First-principles data

perovskite BaTiO3 with 6 Ca for Ba in 8 formula units (one quasi-random cell, stress-free, space group P42mc, pseudocubic axes a ≤ b ≤ c) was studied in DFT (PBEsol) (remark: the same calculation in r2SCAN+rVV10 missed its lab check; the perovskite cell's tilts and polarity may come from its cation order; the cell is polar, so this may be a frozen ferroelectric's response), where its soft TO mode frequency for E ∥ a equals 74 cm^-1, its soft-mode frequency along the b axis equals 74 cm^-1, its frequency of the soft mode polarized along c equals 98 cm^-1, its ratio of the soft-mode dielectric strength to the ionic permittivity along a equals 0.72, its fraction of the b-axis ionic permittivity due to the soft mode equals 0.72 and its proportion of the ionic dielectric response along c arising from the soft phonon equals 0.23. Within DFT (PBEsol), anatase TiO2:Ba (1 Ba replacing Ti, 1 O vacancy, 12-formula-unit cell) (lowest-energy configuration found, zero stress, space group P1, axes of the ideal anatase cell with a ≤ b) (remark: the same calculation in r2SCAN+rVV10 missed its lab check; the anatase cell is partly reconstructed) is found to have a soft TO mode frequency for E ∥ a of 223 cm^-1, a soft-mode frequency along the b axis of 45 cm^-1, a frequency of the soft mode polarized along c of 247 cm^-1, a ratio of the soft-mode dielectric strength to the ionic permittivity along a of 0.13, a fraction of the b-axis ionic permittivity due to the soft mode of 0.14 and a proportion of the ionic dielectric response along c arising from the soft phonon of 0.13. Within DFT (PBEsol), rutile TiO2 ((110) film strained 50% of the way to the lattice of MoO2, space group Imma, the ideal rutile cell's axes a ≤ b) (remark: the same calculation in r2SCAN+rVV10 missed its lab check; r2SCAN+rVV10 missed a lab check of how strain shifts anatase's soft mode; undoped rutile TiO2 comes out much too soft) is found to have a soft TO mode frequency for E ∥ a of 119 cm^-1, a soft-mode frequency along the b axis of 119 cm^-1, a frequency of the soft mode polarized along c of 109 cm^-1, a ratio of the soft-mode dielectric strength to the ionic permittivity along a of 0.15, a fraction of the b-axis ionic permittivity due to the soft mode of 0.15 and a proportion of the ionic dielectric response along c arising from the soft phonon of 0.23. perovskite-structured LaAlO3 ((001) film at +2% biaxial strain, space group Imma, pseudocubic axes a ≤ b) was studied in DFT-LDA (remark: the same calculation in r2SCAN+rVV10 missed its lab check; r2SCAN+rVV10 missed a lab check of how strain shifts anatase's soft mode), where its soft TO mode frequency for E ∥ a equals 154 cm^-1, its soft-mode frequency along the b axis equals 154 cm^-1, its frequency of the soft mode polarized along c equals 177 cm^-1, its ratio of the soft-mode dielectric strength to the ionic permittivity along a equals 0.48, its fraction of the b-axis ionic permittivity due to the soft mode equals 0.48 and its proportion of the ionic dielectric response along c arising from the soft phonon equals 0.79. rutile TiO2 with 1 Be for Ti and 2 Ta for Ti in 16 formula units (lowest arrangement found, stress-free, space group Cm, the ideal rutile cell's axes a ≤ b) was studied in DFT (PBEsol) (remark: the same calculation in r2SCAN+rVV10 missed its lab check; the rutile cell is partly reconstructed; the rutile cell can't hold a distortion that may lower it; the cell is polar, so this may be a frozen ferroelectric's response; undoped rutile TiO2 comes out much too soft), where its soft TO mode frequency for E ∥ a equals 65 cm^-1, its soft-mode frequency along the b axis equals 72 cm^-1, its frequency of the soft mode polarized along c equals 61 cm^-1, its ratio of the soft-mode dielectric strength to the ionic permittivity along a equals 0.15, its fraction of the b-axis ionic permittivity due to the soft mode equals 0.18 and its proportion of the ionic dielectric response along c arising from the soft phonon equals 0.51. Within DFT-LDA, perovskite SrTiO3 with 1 Sr replaced by Y and 1 Ti by Al in a supercell of 8 formula units (one special quasirandom structure, stress-free, space group P1, pseudo-cubic axes ordered a ≤ b ≤ c) (remark: the same calculation in r2SCAN+rVV10 missed its lab check; the cell is polar, so this may be a frozen ferroelectric's response; omits the quantum motion that keeps real SrTiO3 non-polar) is found to have a soft TO mode frequency for E ∥ a of 86 cm^-1, a soft-mode frequency along the b axis of 82 cm^-1, a frequency of the soft mode polarized along c of 86 cm^-1, a ratio of the soft-mode dielectric strength to the ionic permittivity along a of 0.18, a fraction of the b-axis ionic permittivity due to the soft mode of 0.17 and a proportion of the ionic dielectric response along c arising from the soft phonon of 0.12. Within DFT (PBEsol), the Ruddlesden-Popper phase Sr3Ti2O7 (film with -1% equibiaxial strain in the (001) plane, I4/mmm symmetry, Ruddlesden-Popper prototype cell axes, a ≤ b) (remark: the same calculation in r2SCAN+rVV10 missed its lab check; r2SCAN+rVV10 missed a lab check of how strain shifts anatase's soft mode) is found to have a soft TO mode frequency for E ∥ a of 136 cm^-1, a soft-mode frequency along the b axis of 136 cm^-1, a frequency of the soft mode polarized along c of 188 cm^-1, a ratio of the soft-mode dielectric strength to the ionic permittivity along a of 0.34, a fraction of the b-axis ionic permittivity due to the soft mode of 0.34 and a proportion of the ionic dielectric response along c arising from the soft phonon of 0.39. oxygen-deficient La-doped rutile TiO2 (2 Ti-site La and 1 O vacancy in 8 f.u.) ((001) film at a biaxial strain of +2%, lowest-energy atomic arrangement found, space group P1, ideal rutile basis with a ≤ b) was studied in DFT-LDA (remark: the same calculation in r2SCAN+rVV10 missed its lab check; the rutile cell is partly reconstructed; r2SCAN+rVV10 missed a lab check of how strain shifts anatase's soft mode; undoped rutile TiO2 comes out much too soft), where its soft TO mode frequency for E ∥ a equals 181 cm^-1, its soft-mode frequency along the b axis equals 181 cm^-1, its frequency of the soft mode polarized along c equals 134 cm^-1, its ratio of the soft-mode dielectric strength to the ionic permittivity along a equals 0.14, its fraction of the b-axis ionic permittivity due to the soft mode equals 0.11 and its proportion of the ionic dielectric response along c arising from the soft phonon equals 0.16.